At the DD-RSH-CAM level, strontium replacing gallium (Sr_Ga) in monoclinic gallia (4i site, CN = 6 (O), mean d = 2.00 Å) (remark: a lower state may be missing; this method missed its lab check on levels) shows a full width at half maximum of the emission band at 300 K for electron capture at charge 0 of 0.73 eV.